trigonal PbClI (P3m1), freestanding sheet, number of layers: 1; rev-vdW-DF2; cleavage energy 0.2 J/m2
tetragonal CsKPdH4 (I-4m2), neutral Pd vacancy defect (VPd), pure-element reservoirs, 56-atom supercell; GGA-PBEsol; formation energy 1.8 eV
monoclinic La2Ni2O5 (C2/c); HSE; theoretical widest gap near the Fermi level 2.818 eV; theoretical gap between filled and empty levels 2.818 eV; largest spin moment on one atom 1.706 μB
orthorhombic Ti3ZnAl (Cmcm), (010) surface plane, 10.3 Å thin film; HSE12 (remark: doubtful: it includes the strain energy of another functional's geometry); surface energy 2.7 J/m2
tetragonal TiNi6Al (P4/mmm); HSE; volume 11 Å³/atom
monoclinic C2BiO3 (C2/m); GW (G0W0 from r2SCAN); theoretical widest gap near the Fermi level 3.875 eV; theoretical gap between filled and empty levels 3.875 eV
tetragonal HfTa2N (P4/nmm), Sn replacing Hf (SnHf), site fraction 1/8; r²SCAN (remark: doubtful); substitution energy 5.3 eV
monoclinic MgZnSi2Sb2As2 (C2); PBEsol+U; theoretical band gap 0.4 eV
rhombohedral HfSn3S7Se (R3m), neutral interstitial Sn (Sn_i), pure-element reservoirs, 24-atom supercell; HSE (remark: doubtful: it includes the strain energy of another functional's geometry); formation energy 0.3 eV
trigonal Pt2Au (P-3m1), (0001) surface plane, 20.9 Å thin film; rVV10+SOC; density of states within about 0.2 eV of the Fermi level 1.138 states/eV per atom
α-TeO2, (101) surface plane, 12.2 Å thin film; GGA-PBEsol; mean distance to the nearest neighbour 1.908 Å; distance between the film's outermost nuclei 10.89 Å; shortest distance between two atoms 1.881 Å
tetragonal Ti5WZn2 (I4/mmm); GGA-PBEsol; lowest optical phonon at the zone centre (negative if imaginary) 79.40 cm⁻¹